DFT results

Q: What does rev-vdW-DF2 give for CO2 on CO-precovered Rh(211) (9.4 CO/nm²) (simulation cell of 1.07 nm² in the surface plane)?
A: The intramolecular O–C bond length of the adsorbed species is 1.17 angstrom.